## MgPb2S3 (space group P-3m1), (10-10) surface, 13.8 Å film
DFT-LDA results
remark: doubtful: it includes the strain energy of another functional's geometry
surface energy σ: 0.8 J/m2

## SrAgSi (space group P63/mmc), Ba dopant on a Sr site, 1 out of 8
r2SCAN meta-GGA results
substitutional energy: 0.1 eV

## Hf3Ti2S5Se5 (space group Cm)
HSE06+D3(BJ) results
calculated band gap Eg: 0.7 eV

## MgIn2Ga9 (space group P4/mmm), neutral Ga monovacancy (site 1 of 4), 24-atom simulation cell
HSE12s results
mean density of states in a window of roughly ±0.4 eV centred on EF: 0.350 states/eV per atom